interstitial C at the coincidence interface of Al3Sc(111) with N-terminated wurtzite AlN(000-1) (one solute atom per 1.16 nm², matched at 4:13 surface cells, rotated by 13.9°, AlN strained by 3.2% and 3.2%) was studied in r2SCAN meta-GGA (remark: not checked against measurements; an idealized interface, with no sites tried inside the AlN), where its segregation energy from an interstitial site in bulk Al3Sc (negative if bound) (most stable site) equals -1.31 eV.